Calculated properties

Formula  Case  Theory  Remark  Forward activation barrier from the adsorbed reactant [eV]
reaction Rh(cod)(Cp)* → Rh(Cp)* + cod* on Rh(211) precovered with 7.3 CO per nm²  1.78 nm² cell, cod: 1,5-cyclooctadiene  RPBE//rev-vdW-DF2  an adsorbate's ring lies on the surface, and has nearly left its metal; the barrier may be far too high, as the path may not begin at the reactant's lowest pose; DFT didn't follow the whole path; the reactant is unbound in this method, so this means little  1.65